compound	space group	theory	result
MgNi$_{2}$Ge	Cmcm	DFT (r2SCAN)	mean Bader basin volume (Mg) 5.5 Å³; mean Bader basin volume (Ni) 16.3 Å³; mean Bader basin volume (Ge) 16.1 Å³
Ba$_{2}$LaPtO$_{6}$	Fm$\bar{3}$m	DFT (r2SCAN)	plasma frequency 1.54 eV; rms Fermi velocity 1.71 ×10⁵ m/s; resistivity times mean free path 37.6 ×10⁻¹⁶ Ω m²; spin polarisation of current -100 %
PdGaAl4	I41/amd	DFT (r2SCAN)	unscreened plasma energy of free electrons 5.56 eV; least unscreened plasma energy over polarisations 5.41 eV; lowest plasmon 15.58 eV; sunlight absorbed by an opaque piece 41 %; daylight through a 10 nm film 15 %; width of hyperbolic range 0.00 eV
CuInO3	R3m	hybrid DFT (HSE06)	theoretical band gap 0.00 eV